First-principles data

## AlCTi2 MAX phase
r2SCAN + Boltzmann transport results
remark: this method missed its lab check
electron mean free path at 295 K, as ρλ over the phonon-limited resistivity (along a): 15.0 nm
electron mean free path at 295 K, as ρλ over the phonon-limited resistivity (along c): 16.0 nm
current-weighted electron mean free path at 295 K (along a): 15.7 nm
current-weighted electron mean free path at 295 K (along c): 16.5 nm

## NPV3 (#63)
RPBE + Boltzmann transport results
remark: the same calculation in r2SCAN missed its lab check; the phonons aren't converged; the mean free path is too short for Boltzmann transport to be reliable
electron mean free path at 295 K, as ρλ over the phonon-limited resistivity (along a): 0.963 nm
electron mean free path at 295 K, as ρλ over the phonon-limited resistivity (along b): 1.26 nm
electron mean free path at 295 K, as ρλ over the phonon-limited resistivity (along c): 1.31 nm
current-weighted electron mean free path at 295 K (along a): 1.23 nm
current-weighted electron mean free path at 295 K (along b): 1.41 nm
current-weighted electron mean free path at 295 K (along c): 1.49 nm

## Rh2Si2Y (#139)
r2SCAN + Boltzmann transport results
remark: this method missed its lab check
electron mean free path at 295 K, as ρλ over the phonon-limited resistivity (along a): 7.51 nm
electron mean free path at 295 K, as ρλ over the phonon-limited resistivity (along c): 9.50 nm
current-weighted electron mean free path at 295 K (along a): 9.40 nm
current-weighted electron mean free path at 295 K (along c): 10.3 nm

## Co2HfSi2 (#139)
PBEsol + Boltzmann transport results
remark: the same calculation in r2SCAN missed its lab check
electron mean free path at 295 K, as ρλ over the phonon-limited resistivity (along a): 8.75 nm
electron mean free path at 295 K, as ρλ over the phonon-limited resistivity (along c): 10.7 nm
current-weighted electron mean free path at 295 K (along a): 10.2 nm
current-weighted electron mean free path at 295 K (along c): 11.2 nm